Simulation summary

With SevenNet-l3i5 (machine-learned potential), we obtain for NiPdGe2 in Pmn21 (-3% biaxial strain in the (001) plane) an elastic strain energy of 10.05 meV atom⁻¹ and a mean in-plane normal stress in the tension-positive convention of -3.552 GPa. Calculations on Sn3SeTe2 in C2/m (-1.6% uniaxial strain along [010]) with DFT-r2SCAN yield an elastic strain energy of 1.397 meV atom⁻¹ and a longitudinal stress in uniaxial tension (+) or compression (−) of -0.893 GPa. Calculations on KNaGeAs<sub>2</sub> in Ima2, #46 (-1% biaxial strain parallel to (001)) with DFT-PBE yield an elastic strain energy of 0.903 meV atom⁻¹ and a mean in-plane normal stress in the tension-positive convention of -0.464 GPa. With PET-OMat-S (machine-learned potential), we obtain for FeRhGe in P-62m, #189 (strained +4.5% in shear between [11-20] and [1-100]) an elastic strain energy of 4.107 meV atom⁻¹ and a τ of 2.071 GPa. Calculations on AgAlSSe in R3m, #160 (-3% biaxial strain parallel to (0001)) with PET-OMAD-S+D3(BJ) (machine-learned potential) yield an elastic strain energy of 8.849 meV atom⁻¹ and a mean in-plane normal stress in the tension-positive convention of -2.100 GPa. With PET-OMat-S (machine-learned potential), we obtain for TaNbC2 in C2/m (-0.8% uniaxial strain along [001]) an elastic strain energy of 0.831 meV atom⁻¹ and a longitudinal stress in uniaxial tension (+) or compression (−) of -2.992 GPa. Calculations on tetragonal BaTiO3 in P4mm (+1.5% biaxial strain in the (001) plane, other dimensions held) with DFT-PBE yield an elastic strain energy of 6.120 meV atom⁻¹ and a mean in-plane normal stress in the tension-positive convention of 4.969 GPa. With rigid-ion Morse (force field), we obtain for ordered Mg<sub>0.5</sub>Zn<sub>0.5</sub>O in R3m, #160 (+2.4% uniaxial deformation along [11-20], cell otherwise fixed) an elastic strain energy of 4.203 meV atom⁻¹ and a longitudinal stress in uniaxial tension (+) or compression (−) of 4.627 GPa. With DFT-r2SCAN, we obtain for InGa<sub>2</sub>AlSb<sub>4</sub> in R3m, #160 (+1.5% biaxial strain parallel to (0001)) an elastic strain energy of 4.566 meV atom⁻¹ and a mean in-plane normal stress in the tension-positive convention of 1.572 GPa. With DFT-r2SCAN, we obtain for a sheet of PtPI (+1% biaxial strain in its plane) an elastic strain energy of 2.013 meV atom⁻¹ and a mean in-plane 2D stress (positive = tensile) of 0.873 N/m. With PET-OMAD-S (machine-learned potential), we obtain for berlinite aluminum orthophosphate in P3<sub>1</sub>21, #152 (strained +2.4% in shear between [1-100] and [11-20]) an elastic strain energy of 0.583 meV atom⁻¹ and a τ of 0.615 GPa. With SevenNet-0 (machine-learned potential), we obtain for In<sub>2</sub>Ag<sub>4</sub>Cl<sub>5</sub>Br in P3m1, #156 (+2% biaxial strain parallel to (10-10)) an elastic strain energy of 1.497 meV atom⁻¹ and a mean in-plane normal stress in the tension-positive convention of 0.384 GPa.